DFT results

Formula; Case; Method; Remark; ΔE_onset (O K-edge XAS, relative to the same atom without the defect) [eV]; Change in oxygen K-edge X-ray absorption centroid energy from that of the same atom without the defect [eV]
amorphous InGaZnO4; "O atom (neighbours Ga at 1.85 Å (which has 4 O), In at 2.19 Å (6 O), In at 2.23 Å (6 O), In at 2.63 Å (6 O); 3.93 Å from the defect) at an O vacancy (charge +2; the missing O was bonded to 2 Ga and 1 Zn; nearest metals Ga at 2.3 Å, Zn at 2.4 Å, Ga at 2.4 Å, Ga at 3.1 Å and In at 3.5 Å)"; r2SCAN with half a core hole; "such values missed their lab check; a learned potential made the glass"; 0.46; -0.01